Computed values

K2Au2ICl3 (space group Cm) | PBEsol | ε(0): 4.6
WZn2MgN4 (space group I-42m) | PBEsol | ε(0): 11.9
Nb2Mg3O8 (space group R-3m) | PBEsol | ε(0): 8.8
HfZn6O8 (space group Fm-3m) | PBEsol (remark: doubtful: two programs disagree under PBEsol) | ε(0): 25.2
ZnMg2S2Te (space group Cmc21) | PBEsol | ε(0): 8.4
AlIn2Y2N5 (space group R-3m), under +1.5% shear between [0001] and [11-20] | r2SCAN | ε(0): 37.1
HfCdN2 (space group R-3m) | GAM | ε(0): 219.6
MgK2Te2 (space group Ibam), in the K2CdTe2 lattice | r2SCAN | ε(0): 8.1
ordered Mg0.5Zn0.5Se0.5S0.5 (space group Cc) | PBEsol | ε(0): 8.3
KNaGe2H6 (space group Pm) | r2SCAN | ε(0): 8.7
Cs3H2F (space group Immm), +0.75% equibiaxial strain in (001) | r2SCAN | ε(0): 9.4
Zn6TiO8 (space group Fm-3m) | PBEsol | ε(0): 28.4
AlSc3Mg2O8 (space group R-3m) | PBEsol | ε(0): 13.5
Mg2CdZnSe4 (space group P-4m2), +2% biaxial strain in the (110) plane | r2SCAN | ε(0): 8.3
PbZnSeTe (space group Cc) | r2SCAN (remark: doubtful: this method may have relaxed the cell to another structure than the given one) | ε(0): 18.0
ordered Cd0.25Zn0.75S (space group R3m), at a pressure of 1.5 GPa | PBEsol | ε(0): 9.0
RhAg2KF6 (space group R-3), in the RbAg2RhF6 lattice | r2SCAN | ε(0): 6.6
Pb3Sn5O12 (space group P1) | r2SCAN (remark: doubtful) | ε(0): 21.9
ordered Sr0.25Ca0.75S (space group Cmmm) | PBEsol | ε(0): 11.9
IrPS (space group P213) | r²SCAN+D3(BJ) | ε(0): 15.5
10H-SiC (space group P3m1), -0.5% uniaxial strain along [0001] | PBEsol | ε(0): 10.6 [experiment: unstrained SiC (4H, P63mc): static permittivity 9.66 (300 K)]
3R beta-CuCNS, ε = +2% along [11-20], all other strain components zero | r2SCAN | ε(0): 5.3
RbBaHgSb (space group F-43m) | PBEsol (remark: doubtful) | ε(0): 30.1
VTl3Se4 (space group I-43m), +1.5% equibiaxial strain in (111) | PBEsol | ε(0): 23.9
ordered AlP0.25As0.75 (space group Pm) | PBEsol | ε(0): 11.4
LuScTa2O8 (space group C2) | r2SCAN | ε(0): 23.3
ordered Zn0.5Cd0.5P2 (space group Pc), under +1.5% shear between [010] and [001] | r2SCAN | ε(0): 10.4
ordered Ga0.5Al0.5N (space group R3m), +2% equibiaxial strain in (10-10) | PBEsol | ε(0): 9.8
ZnCu2Cl4 (space group P-42m) | r2SCAN | ε(0): 6.2
ZrLa2MgO6 (space group R3) | PBEsol | ε(0): 40.1
Mg2GeO4 (space group Imma), at a pressure of 16 GPa | PBEsol | ε(0): 7.7
ordered Mg0.75Cd0.25Se (space group R-3m), in the Mg3ZnSe4 lattice | r2SCAN | ε(0): 16.7